Simulation summary

rev-vdW-DF2 gives the dissociation of adsorbed IrF6 into adsorbed IrF5 and F on CH3CH(CH2)CH3-precovered Al/Ir-terminated IrAl(110) (2.9 CH3CH(CH2)CH3/nm²) (A = 1.02 nm²) (remark: this method missed its lab check on clean surfaces' barriers) an Ea from the adsorbed reactant of 0.14 eV.

rev-vdW-DF2 gives the band of the antisymmetric C-H stretch of CH3 bonded to N (the higher in wavenumber of 2 such; 2 modes per cell) at the reacting site before the step N-Hf(NH2)(NMe2)2* + NH3 → N-Hf(NH2)2(NMe2)* + HNMe2 (earlier: Hf(NMe2)4 binds at N-H and loses NMe2 as HNMe2, then NH3 replaces the grafted group's NMe2 with NH2, releasing HNMe2) on β-Si3N4(0001) with 6.0 NH2 and 6.0 NH per nm² (1.5 nm² cell) (remark: not checked against measurements) an IR intensity per cell from the dynamic dipole normal to the surface of 4.0 km/mol.

r2SCAN+rVV10 predicts that antipolar orthorhombic (Pbca) HfO2 co-doped with 9.38 cat.% Y and 9.38 cat.% P (unstressed, disorder represented by a single Hf26Y3P3O64 quasirandom cell) has an effective coordination number (ECN) of O of 2.8 and an average bond length lav of O of 2.015 Å.

PBEsol gives the band of the Mo-Cl stretch of Cl bonded to Ir and Mo (one mode per cell) at the reacting site after the step MoO2Cl2 → MoOCl2* + O* on bare Ir(111) (1.0 nm² cell) (remark: the product may have lower forms) a mean bond distance of the stretching bonds of 2.317 Å.

r2SCAN predicts that La at the coincidence interface of Mo(001) with TiN(001) (most stable site, one solute atom per 0.79 nm², matched at 8:9 surface cells, rotated by 45°, TiN strained by -0.7% and -0.7%) (remark: an idealized interface, with no sites tried inside the TiN) has a distance from the La solute to the nearest N atom of 2.53 Å, a distance from the La solute to the nearest Mo atom of 2.87 Å, a distance from the La solute to the nearest Ti atom of 3.26 Å, a Bader partial charge of the La impurity atom of 0.98 e, a Hirshfeld magnetic moment on the La solute atom of 0.00 μ_B and a Voronoi volume of the La solute of 19.5 Å³.

HSE06 gives Si_B–Vac_N in hexagonal boron nitride (at the measured lattice, charge +1, spin 1/2, about C2 symmetry, nucleus: N with 3 B at 1.42 to 1.47 Å, 1.42 Å from the atom with the most spin, mean of 2 alike) a smallest-magnitude principal value of the ¹⁴N hyperfine tensor of 0.84 MHz, a principal component of A(¹⁴N) with the second-largest magnitude of 1.70 MHz, a ¹⁴N HFC tensor principal value of greatest magnitude of 3.96 MHz and a core spin-polarisation contribution to the ¹⁴N Fermi contact term of -0.19 MHz.

PBEsol ΔSCF on r2SCAN+rVV10 geometries predicts that a surface Hf atom (bonded to 4 O, and to O of the adsorbate; 0.8 Å below the adsorbate-free surface's top heavy atom) beside reacted iPrOH (split into C3H7O (on Hf) and H (on O)) on bare monoclinic HfO2(001) (coverage 0.95 per nm²) (remark: its lab check passed, but had no case like this; the surface is metastable, as it has a lower form; other products may be lower; less sure for a transition metal in a compound) has an EB(Hf 4f7/2) − EB(substrate Hf 4f7/2) of -0.31 eV.

rev-vdW-DF2 gives the band of the Si-H stretch of SiH bonded to three Si (2 modes per cell) at the reacting site after the step O-H* + O-MoO2Cl* → (O)2MoO2* + HCl (earlier: MoO2Cl2 binds at O-H and loses Cl as HCl) on Si(100)-(2×1) surface made up of H–Si–Si–OH dimers with all OH groups on one side of the row (simulation cell of 1.2 nm²) (remark: not checked against measurements; the product may have lower forms) an IR intensity per cell from the dynamic dipole normal to the surface of 21 km/mol.

r2SCAN predicts that O_N–Zr_Al in wurtzite aluminum nitride (q = -1, point group Cs) has a mean O–Al distance (defect O to 2 Al neighbours) of 1.778 Å and a net spin magnetic moment of 1 μ_B.

binary-encounter-Bethe (BEB) theory on G0W0 levels//ωB97X-D3(BJ) gives gaseous Ta(OMe)4 (name: tetramethoxotantalum) (remark: not checked against measurements) a total electron-impact ionization cross section at 50 eV of 23.3 Å², a total electron-impact ionization cross section at 70 eV of 25.0 Å², a total electron-impact ionization cross section at 100 eV of 24.8 Å², a total electron-impact ionization cross section at 200 eV of 20.2 Å², a total electron-impact ionization cross section at 500 eV of 12.1 Å² and a total electron-impact ionization cross section at 1000 eV of 7.42 Å².

RPBE on rescaled r2SCAN geometries gives the Ru_Cu–Ti_Cu defect pair in cubic copper (Fm-3m) (separated by 3.61 Å, their lattice sites by 3.57 Å, 4 host atoms adjacent to both, 108-site supercell) (remark: the same calculation in r2SCAN missed its lab check on indium's pairs in Cu and Ag; the interaction reaches far, so further shells and periodic images may matter) a binding energy (positive for attraction) of 0.103 eV.

PBEsol predicts that the band of the Si-O stretch of O bonded to Si and Zn (one mode per cell) at the reacting site after the step Zn-O-H* + Hf(NMe2)4 → Zn-O-Hf(NMe2)3* + HNMe2 (earlier: ZnMe2 binds at O-H and loses Me as CH4, then H2O replaces the grafted group's Me with OH, releasing CH4) on low-cristobalite SiO2(101) (single-silanol coverage: 4.9 nm⁻²) (simulation cell of 1.6 nm²) (remark: such values missed their lab check in r2SCAN+rVV10; the product may have lower forms) has a vibrational frequency in the harmonic approximation of 1070 cm⁻¹.

ωB97X-D3(BJ) predicts that the transition state of the gas-phase ligand exchange Ni(CH2CHCH2)Cp + SiH(CH3)3 → NiHCp + Si(CH2CHCH2)(CH3)3 (along the triplet reaction path) has an interatomic distance R(Si-C) of the incipient bond of 2.12 Å and a Mayer bond order between the bond-forming Si and C atoms of 0.66.

optB88-vdW//rev-vdW-DF2 gives the reaction CF2O* → CF2* + O* on Rh(100) (remark: the same calculation in rev-vdW-DF2 missed its lab check) an Ea from the adsorbed reactant of 0.88 eV and a saddle-point energy with respect to the gaseous reactant of 0.09 eV.

HSE06 on r2SCAN+rVV10 geometries gives t-phase Hf0.5Zr0.5O2 (space group P42/nmc) (Hf16Zr16O64 SQS supercell, one configuration, matched to the polar phase's (011) plane at +1% biaxial strain, own lowest-energy orientation) (remark: not checked against measurements) a computed energy gap of 5.99 eV.

r2SCAN gives Ca_Al in luzonite Ga3AlAs4 (alloy with an ordered atomic arrangement) a distance between Ca and its nearest neighbor As in the 0 charge state of 2.76 Å, an off-center distance of the Ca dopant, charge state 0 of 0.38 Å, a distance between Ca and its nearest neighbor As in the -1 charge state of 2.73 Å and an off-center distance of the Ca dopant, charge state -1 of 0.04 Å.

DD-PBE0 on HSE06 geometries gives Hf_Al–Zr_Al in corundum (alumina) (charge -1, spin 1/2, about C1 symmetry, nucleus: Hf with 6 O at 2.06 to 2.21 Å, part of the defect, 2.56 Å from the atom with the most spin) a Voronoi spin population of the atom of 0.270 electrons.

harmonic transition-state theory on RPBE//rev-vdW-DF2 gives the reaction Al(CH3)3* → Al(CH3)2* + CH3* on Al-terminated RuAl(100) precovered with 2.5 acac per nm² (1.61 nm² cell, acac: acetylacetonate) a log10 kb (s⁻¹ per site, unit coverages) at 300 °C of 1.5.

r2SCAN+rVV10 gives a shorted metal/Zn0.67Mg0.33O/metal structure ((0001)-oriented wurtzite film, Hf(0001) electrodes) (8-cation-layer film, minority cations ordered in zigzag chains, hcp-Hf electrodes strained to the film lattice, monodomain) (remark: not checked against measurements) a minor principal strain imposed on the electrode to fit the film (positive in tension) of 1.7 % and an electrode ε1 (higher principal value, matched to film, tensile +) of 1.7 %.

PBEsol ΔSCF on r2SCAN+rVV10 geometries gives a surface N atom (bonded to 2 H and Si, and to Zr of the adsorbate; level with the adsorbate-free surface's top heavy atom; one of 2 alike) beside intact adsorbed ZrCl4 on amorphous Si2N2O terminated with 1.7 NH2, 3.4 OH and 3.4 NH per nm² (coverage 0.85 × 10¹⁴ cm⁻²) (remark: its lab check passed, but had no case like this; one small patch, and a learned potential made the glass; the surface is metastable, as it has a lower form) a N 1s core ionization energy (relative to the vacuum level of the surface with no adsorbate, calibrated using one experimental peak) of 404.28 eV and an EB(N 1s) − EB(substrate N 1s) of 1.99 eV.

HSE06 ΔSCF on r2SCAN+rVV10 geometries gives a surface O atom (bonded to 3 La, and to Al of the adsorbate; 0.3 Å below the adsorbate-free surface's top heavy atom) beside the adsorbed product of the step O-H* + AlMe3 → O-AlMe2* + CH4 on hydroxylated (0001) surface of hexagonal La2O3 with 10.0 OH groups per nm² (coverage 0.83 × 10¹⁴ cm⁻²) (remark: its lab check passed, but had no case like this; one of several forms of this termination; the surface is metastable, as it has a lower form; the product may have lower forms; a little less sure, as it converged slowly) an O 1s core ionization energy (relative to the vacuum level of the surface with no adsorbate, calibrated using one experimental peak) of 532.50 eV.

rev-vdW-DF2 gives SiBr2(a) → SiBr(a) + Br(a) on the Si-terminated (110) face of Mo5Si3 (remark: this method missed its lab check) an Ea from the adsorbed reactant of 0.57 eV and a saddle-point energy with respect to the gaseous reactant of -2.07 eV.

r2SCAN gives an O atom (bonded to 3 In and 1 Zn; 3.26 Å from the defect) at interstitial H (charge +1; as a hydroxyl; nearest metals Zn at 2.3 Å, Zn at 2.4 Å, Zn at 2.6 Å, In at 2.8 Å and Zn at 3.0 Å) in amorphous 5:1:3 indium-gallium-zinc oxide (remark: not checked against measurements; a learned potential made the glass; without the cell's charged background, about 0.2 eV higher per unit of positive charge; with the core hole its sign may differ) an initial-state O 1s core-level binding energy shift relative to the O average in the defect-free film of 0.15 eV and an initial-state O 1s core-level binding energy shift relative to the same atom in the defect-free structure of 0.16 eV.

r2SCAN on r2SCAN+rVV10 geometries predicts that a surface O atom (bonded to H and Zn, and to In of the adsorbate; accepting an H bond from O; 0.1 Å above the adsorbate-free surface's top heavy atom) beside the adsorbed product of the step O-H* + InMe3 → O-InMe2* + CH4 on hydroxylated wurtzite ZnO(10-10), with 3.0 terminal OH, 3.0 bridging OH and 3.0 H2O per nm² of surface (coverage 0.75 × 10¹⁴ cm⁻²) (remark: the product may have lower forms) has a Bader atomic charge q(O) in the electronic ground state of -1.29 e and a Bader charge of O with the core hole (hole charge included) of -1.00 e.